First-principles data

Rh3SbTe (space group Cmcm)
functional: a learned potential
MLIP-relaxed energy of the most stable alternative polymorph from a structure search relative to the MLIP-relaxed crystal: 21 meV per atom

Mg2TeO5 (space group Cmcm)
functional: HSE06
calculated band gap: 4.17 eV

chalcopyrite ZnGeAs2
functional: r²SCAN+rVV10
formation enthalpy: -0.22 eV/atom
experimental value: formation enthalpy -73.2 kJ/mol

SrLa3Te4 (space group Cmmm), (201) surface
functional: r²SCAN+rVV10
surface energy: 0.55 J/m2